r2SCAN run on Sr4GaAl3 [Pmm2] finished: (ρλ)_max (worst transport axis) = 54.5 ×10⁻¹⁶ Ω m²